First-principles data

At the r²SCAN level, Dy₃(SeO₃)₄F (space group No. 186) shows an electric field gradient Vzz at F of -3.33 ×10²¹ V/m² and a (Vxx − Vyy)/Vzz at the F site of 0.00.